Computed values

fluorinated m-ZrO₂(1̄11) with 18.0 F/nm², reaction Zr(acac)2* + 2 F* → Zr vacancy + ZrF2(acac)2(g) at a top Zr atom (originally bonded to already come out onto the surface, 6.4 Å from its site, and has 6 F), reconstructed surface, 1.33 nm² cell; HSE06-D3(BJ)//r2SCAN+rVV10 (remark: not checked against measurements; crowded by its periodic images; includes a rearrangement of the surface; the surface has many rebuilt forms, and lower ones may exist; the surface is metastable, as it has a lower form); desorption energy of the volatile etch product 3.79 eV